Calculated properties

At the PET-OMAD-S (machine-learned potential) level, trigonal ordered Ga₀.₁₂₅Al₀.₈₇₅Sb in P3m1, No. 156 shows a mean atomic volume of 29.0 Å3/atom.